rhombohedral Pd6La2Ge (R-3m) / DFT (r2SCAN) / electric field gradient (EFG) Vzz at lanthanum nuclei: -0.74 ×10²¹ V/m² / ηQ(La): 0.00 / magnitude of the La quadrupole coupling constant: 3.69 MHz / highest La NQR frequency: 0.790 MHz / electric field gradient (EFG) Vzz at palladium nuclei: 10.4 ×10²¹ V/m² / ηQ(Pd): 0.78